Computed values

Formula & Case & Theory & Remark & Solute segregation energy, referenced to a substitutional site in bulk Cu (negative values favour segregation) [eV] \\
\hline
Ag impurity in the Σ27 (115)/[1$\bar{1}$0] symmetrical tilt grain boundary of fcc Cu & solute on the Cu site 1.4 Å away from the interface plane, boundary area of 1.00 nm² per solute atom & DFT (r2SCAN) & this method missed its lab check & -0.04 \\